Crystal, Symmetry, Functional, Electronic permittivity, Lowest optical vibration at Γ [cm⁻¹], "Highest vibration at Γ, with the longitudinal shift [cm⁻¹]"
Bi2MgSnO6, "R3, #146", HSEsol, 4.85, 81, 683